DFT results

Q: What does harmonic transition-state theory on rev-vdW-DF2 give for the step SiH3Cl* → SiH2Cl* + H* on Cp-precovered CoSi(100) (Co/Si termination, 1.9 Cp nm⁻²) (1.56 nm² cell) (remark: this method missed its lab check on clean surfaces' barriers)?
A: The log₁₀(k_−1/s⁻¹), reverse step, per site with θ = 1 for each reacting adsorbate, T = 300 °C is 7.9 and the common logarithm of the reaction probability per surface collision from the gas phase at 300 °C, layer blocking not included is 0.0.

Task: estimate the harmonic transition-state theory on rev-vdW-DF2 result for the reaction Rh(EtCp)(cod)* + O* → Rh(cyclo[CCH2CH2CHCHCH2CH2CH])(EtCp)* + OH* on Rh(100) (cod: 1,5-cyclooctadiene) (remark: this method missed its lab check on barriers; an adsorbate's ring lies on the surface, and has nearly left its metal).
Answer: log₁₀(k_−1/s⁻¹), reverse step, per site with θ = 1 for each reacting adsorbate, T = 300 °C -15.8

Q: What does harmonic transition-state theory on optB88-vdW//rev-vdW-DF2 give for the reaction SiH3Cl* → SiH2Cl* + H* on Ni/Si-terminated NiSi(111) precovered with 1.9 (EtCp) per nm² (1.54 nm² cell) (remark: the same calculation in rev-vdW-DF2 missed its lab check on clean surfaces' barriers; no saddle, as the path falls straight to the products)?
A: The log₁₀(k_−1/s⁻¹), reverse step, per site with θ = 1 for each reacting adsorbate, T = 300 °C is 0.0 and the common logarithm of the reaction probability per surface collision from the gas phase at 300 °C, layer blocking not included is -1.0.

Q: What does harmonic transition-state theory on rev-vdW-DF2 give for the Si3H8* → SiH3SiH2SiH2* + H* step on CsCl-type RuSi(110) with Ru/Si termination and a CO precoverage of 6.2 nm⁻² (0.97 nm² cell) (remark: this method missed its lab check on clean surfaces' barriers)?
A: The log₁₀(k_−1/s⁻¹), reverse step, per site with θ = 1 for each reacting adsorbate, T = 300 °C is 4.4 and the common logarithm of the reaction probability per surface collision from the gas phase at 300 °C, layer blocking not included is -0.2.

Task: estimate the harmonic transition-state theory on r²SCAN+rVV10//rev-vdW-DF2 result for Si3H8(ads) → SiH3SiH2SiH2(ads) + H(ads) on MoSi2(112) (tetragonal, Si termination, I precoverage 5.6 nm⁻²) (1.24 nm² cell) (remark: the same calculation in rev-vdW-DF2 missed its lab check on clean surfaces' barriers; the surface itself rearranges; the layer rearranges into a higher form than its reference, and a lower one may exist; the barrier may be far too high, as the path may not begin at the reactant's lowest pose; the search may have missed a lower arrangement of the layer).
Answer: log₁₀(k_−1/s⁻¹), reverse step, per site with θ = 1 for each reacting adsorbate, T = 300 °C 2.7

Task: estimate the harmonic transition-state theory on r²SCAN+rVV10//rev-vdW-DF2 result for the reaction Ni(tmeda)Cl2* → Ni(CH3N(CH2)CH2CH2N(CH3)CH3)Cl2* + H* on Al/Ni-terminated NiAl(110) (tmeda: tetramethylethylenediamine) (remark: the same calculation in rev-vdW-DF2 missed its lab check on barriers; may be bound too weakly, as this method favours another spin; the barrier may be too low, as DFT didn't follow the whole path).
Answer: log₁₀(k_−1/s⁻¹), reverse step, per site with θ = 1 for each reacting adsorbate, T = 300 °C -0.7

Q: What does harmonic transition-state theory on rev-vdW-DF2 give for CH3C(CH2)N(ads) → CH3CN(ads) + CH2(ads) on CoSi2(111) (Si termination, N precoverage 5.4 nm⁻²) (1.12 nm² cell) (remark: this method missed its lab check on clean surfaces' barriers; the surface itself rearranges; the layer rearranges into a lower form than its reference; the layer has a lower arrangement that the search missed; the barrier may be too high, as the path starts above the reactants' lowest state; may include a further rebuilding of the surface; the layer is metastable)?
A: The log₁₀(k_−1/s⁻¹), reverse step, per site with θ = 1 for each reacting adsorbate, T = 300 °C is 1.9.

Task: estimate the harmonic transition-state theory on rev-vdW-DF2 result for the TiSi2(131) surface step SiBrN(CH3)2(ad) → SiN(CH3)2(ad) + Br(ad) (Strukturbericht C54, Si/Ti-terminated, cell edges a < b < c) (remark: this method missed its lab check on barriers; an earlier saddle may be higher).
Answer: log₁₀(k_−1/s⁻¹), reverse step, per site with θ = 1 for each reacting adsorbate, T = 300 °C 1.0

Task: estimate the harmonic transition-state theory on RPBE//rev-vdW-DF2 result for the reaction Ir(cyclo[CH2CHCHCHCHCH])(EtCp)* → Ir(EtCp)* + cyclo[CH2CHCHCHCHCH]* on Ir(100).
Answer: log₁₀(k_−1/s⁻¹), reverse step, per site with θ = 1 for each reacting adsorbate, T = 300 °C -11.2

Q: What does harmonic transition-state theory on RPBE//rev-vdW-DF2 give for CH3CHCH2* dissociation to CH2CHCH2* and H* on the Al/Co-terminated CoAl(110) surface at a preadsorbed AlCl coverage of 6.6 nm⁻² (0.91 nm² cell) (remark: an adsorbed state may be short-lived; the layer rearranges into a higher form than its reference, and a lower one may exist)?
A: The log₁₀(k_−1/s⁻¹), reverse step, per site with θ = 1 for each reacting adsorbate, T = 300 °C is 1.9.

Task: estimate the harmonic transition-state theory on RPBE//rev-vdW-DF2 result for BH2F(ads) → BH2(ads) + F(ads) on the Pt(111) surface (remark: only an estimate, as no saddle converged; a reactant or product has no intact minimum).
Answer: log₁₀(k_−1/s⁻¹), reverse step, per site with θ = 1 for each reacting adsorbate, T = 300 °C 13.1

Q: What does harmonic transition-state theory on rev-vdW-DF2 give for *NH3 + *O → *NH2 + *OH on the mixed Hf/N-terminated HfN(100) surface (remark: this method missed its lab check on barriers)?
A: The log₁₀(k_−1/s⁻¹), reverse step, per site with θ = 1 for each reacting adsorbate, T = 300 °C is 7.5.

Q: What does harmonic transition-state theory on r²SCAN+rVV10//rev-vdW-DF2 give for the reaction Si2H6* → SiH3SiH2* + H* on Si-terminated tetragonal WSi2(112) precovered with 4.8 CH3 per nm² (1.24 nm² cell) (remark: the same calculation in rev-vdW-DF2 missed its lab check on clean surfaces' barriers; the layer rearranges into a higher form than its reference, and a lower one may exist)?
A: The log₁₀(k_−1/s⁻¹), reverse step, per site with θ = 1 for each reacting adsorbate, T = 300 °C is 6.9.

Q: What does harmonic transition-state theory on r²SCAN+rVV10//rev-vdW-DF2 give for the reaction Si3H8* + Cl* → SiH3SiH2SiH2* + HCl* on Si-terminated PtSi(011) (axes b < a < c) precovered with 6.3 Cl per nm² (1.58 nm² cell) (remark: the same calculation in rev-vdW-DF2 missed its lab check on clean surfaces' barriers)?
A: The log₁₀(k_−1/s⁻¹), reverse step, per site with θ = 1 for each reacting adsorbate, T = 300 °C is -1.0.

Task: estimate the harmonic transition-state theory on RPBE//rev-vdW-DF2 result for NiCl2* + Si* → NiCl* + SiCl* on Si-terminated NiSi2(111) with a Si precoverage of 15.6 per nm² (1.15 nm² cell) (remark: an adsorbed state may be short-lived; the surface itself rearranges; a lower path, on which other bonds change too, may exist; the path may rise further; only an estimate, as no saddle converged).
Answer: log₁₀(k_−1/s⁻¹), reverse step, per site with θ = 1 for each reacting adsorbate, T = 300 °C 2.3

Task: estimate the harmonic transition-state theory on rev-vdW-DF2 result for the dissociation of adsorbed CH3OH into adsorbed CH3O and H on Cl-precovered Mo(110) (8.9 Cl atoms per nm²) (1.12 nm² cell) (remark: this method missed its lab check on clean surfaces' barriers; the layer rearranges into a higher form than its reference, and a lower one may exist).
Answer: log₁₀(k_−1/s⁻¹), reverse step, per site with θ = 1 for each reacting adsorbate, T = 300 °C 1.1

Q: What does harmonic transition-state theory on rev-vdW-DF2 give for the reaction TaH2Cp2* → TaH2(Cp)* + (Cp)* on N-terminated ε-TaN(10-11) (remark: this method missed its lab check on barriers)?
A: The log₁₀(k_−1/s⁻¹), reverse step, per site with θ = 1 for each reacting adsorbate, T = 300 °C is -1.7.

Task: estimate the harmonic transition-state theory on RPBE//rev-vdW-DF2 result for the reaction Cu(hfac)(vtms)* → Cu(CF3C(O)CC(CF3)O)(vtms)* + H* on Cu(111) (hfac: hexafluoroacetylacetonate, vtms: vinyltrimethylsilane, SiC5H12).
Answer: log₁₀(k_−1/s⁻¹), reverse step, per site with θ = 1 for each reacting adsorbate, T = 300 °C -3.9 and log₁₀ of the surface reaction probability per collision from the gas phase at 300 °C -35.7

Q: What does harmonic transition-state theory on optB88-vdW//rev-vdW-DF2 give for the reaction Ru(PhEt)(chd)* → Ru(cyclo[CH2CHCHCHCHCH])(PhEt)* + H* on Ru(0001) (PhEt: ethylbenzene, chd: 1,3-cyclohexadiene) (remark: the same calculation in rev-vdW-DF2 missed its lab check on barriers; an adsorbate's ring lies on the surface, and has nearly left its metal)?
A: The log₁₀(k_−1/s⁻¹), reverse step, per site with θ = 1 for each reacting adsorbate, T = 300 °C is -13.5.

Q: What does harmonic transition-state theory on optB88-vdW//rev-vdW-DF2 give for the reaction TaCl* → Ta* + Cl* on Al-terminated Al3Ta(110) precovered with 17.2 Al per nm² (1.4 nm² cell) (remark: the same calculation in rev-vdW-DF2 missed its lab check on clean surfaces' barriers; the surface itself rearranges; an adsorbed state may be short-lived; a lower path, on which other bonds change too, may exist)?
A: The log₁₀(k_−1/s⁻¹), reverse step, per site with θ = 1 for each reacting adsorbate, T = 300 °C is 10.9.

Q: What does harmonic transition-state theory on optB88-vdW//rev-vdW-DF2 give for the reaction TiI2* → TiI* + I* on Si/Ti-terminated Ti5Si3(0001) (remark: the same calculation in rev-vdW-DF2 missed its lab check on barriers; the program warned about an electronic state)?
A: The log₁₀(k_−1/s⁻¹), reverse step, per site with θ = 1 for each reacting adsorbate, T = 300 °C is 7.7.

Task: estimate the harmonic transition-state theory on optB88-vdW//rev-vdW-DF2 result for the reaction RuH2(PF3)4* → RuH2(PF3)3* + PF3* on Al/Ru-terminated RuAl(110) (remark: the same calculation in rev-vdW-DF2 missed its lab check on barriers; only an estimate, as no saddle converged).
Answer: log₁₀(k_−1/s⁻¹), reverse step, per site with θ = 1 for each reacting adsorbate, T = 300 °C -13.7 and log₁₀ of the surface reaction probability per collision from the gas phase at 300 °C 0.0

Task: estimate the harmonic transition-state theory on r²SCAN+rVV10//rev-vdW-DF2 result for the reaction CH3CCHCCH3* → CH3CCHCCH2* + H* on Al/Cu-terminated θ-CuAl2(101) (remark: the same calculation in rev-vdW-DF2 missed its lab check on barriers).
Answer: log₁₀(k_−1/s⁻¹), reverse step, per site with θ = 1 for each reacting adsorbate, T = 300 °C 3.8

Q: What does harmonic transition-state theory on rev-vdW-DF2 give for the reaction SiH3CH3* → SiH2CH3* + H* on Si-terminated TaSi2(10-12) precovered with 7.9 CH3 per nm² (1.53 nm² cell) (remark: this method missed its lab check on clean surfaces' barriers; the surface itself rearranges; the layer rearranges into a higher form than its reference, and a lower one may exist; an adsorbed state may be short-lived; the layer has a lower arrangement that the search missed; counts from the reactant's rearranged layer; the top may be too high, as its layer is in a higher form than the reactant's; only an estimate, as no saddle converged)?
A: The log₁₀(k_−1/s⁻¹), reverse step, per site with θ = 1 for each reacting adsorbate, T = 300 °C is 6.5.